DFT results

According to HSE06, RaHfN2 [R-3m] has a theoretical Eg of 0.12 eV.

At the r²SCAN+rVV10 level, NbZr2Te2 [I4/mmm] shows a theoretical Eg of 0.00 eV.